## SiO2 (C2/m)
r2SCAN+U+rVV10 results
modulus of rigidity (G): 27.3 GPa
elastic modulus: 64.4 GPa
measured: SiO2 (amorphous, vitreous): shear modulus 31 GPa (298 K), Young's modulus 73 GPa (298 K)

## Mn₁₃Pd₇Cu (Imm2, #44)
r2SCAN results
modulus of rigidity (G): 54 GPa
elastic modulus: 141 GPa

## FeO (Pm-3m, #221)
r2SCAN+U results
modulus of rigidity (G): 81 GPa
elastic modulus: 209 GPa
measured: FeO (wüstite, Fm-3m): shear modulus 47 GPa (298 K, polycrystalline average)

## Ce₃HfO₈ (Pm-3m, #221)
r2SCAN results
modulus of rigidity (G): 85 GPa
elastic modulus: 224 GPa